| Formula | Symmetry | System | Functional | Enthalpy of formation [eV/atom] | measured |
|---|---|---|---|---|---|
| H3I3NP | P1 | - | optB86b-vdW | -0.2 | - |
| AsNiY | P63/mmc | - | GGA-PBE | -1.1 | - |
| CsSeTeU | R-3m | - | GGA-PBE | -1.0 | - |
| C3IrZr5 | P4/mmm | - | r2SCAN meta-GGA | -0.9 | - |
| CaCuO2 | Cmcm | - | r2SCAN meta-GGA | -2.0 | - |
| BrClCs2 | R-3m | - | r2SCAN meta-GGA | -2.1 | - |
| Cs3BO3 (cesium orthoborate) | C2 | NM calculation | GGA-PBE | -1.8 | - |
| LaI3 | P63/m | - | r2SCAN meta-GGA | -1.8 | LaI3 (Cmcm): formation enthalpy -699 kJ/mol (298 K) |